Simulation summary

| crystal | case | theory | remark | log10 reaction rate (s⁻¹ per free site, from gas, 1 Torr, 25 °C) | log10 reaction rate (s⁻¹ per free site, from gas, 1 Torr, 250 °C) | log10 reaction rate (s⁻¹ per free site, from gas, 1 Torr, 600 °C) | log10 of the rate constant in s⁻¹ for reaction from the adsorbed state at 25 °C | log10 of the rate constant in s⁻¹ for reaction from the adsorbed state at 250 °C |
|---|---|---|---|---|---|---|---|---|
| α-cristobalite SiO2(101) with 4.9 single silanols per nm² | etch step (*O)ZrF3 + HCl(g) → *OH + ZrClF3(g) (HCl breaking the last Zr-O back bond; once the site has reacted with 2 HF; Zr in place of the reacting Si atom; the site also has a dative bond to *OH), 1.63 nm² cell | transition-state theory on HSE06-D3(BJ)//r2SCAN+rVV10 | r2SCAN+rVV10 missed its lab check on barriers; the products lie above the transition state | -1.9 | -0.2 | 0.7 | 4.3 | 7.6 |
| Si(100)-(2×1), with one Br on each dimer atom | etch step (*Si)2(*SiBr)SiBr + MeOH(g) → (*Si)2(*SiBr)Si(OCH3) + HBr(g) (MeOH replacing Br), 1.18 nm² cell | transition-state theory on HSE06-D3(BJ)//r2SCAN+rVV10 with a CCSD(T) cluster correction | r2SCAN+rVV10 missed its lab check on barriers | -11.9 | -6.6 | -3.6 | -5.4 | 1.1 |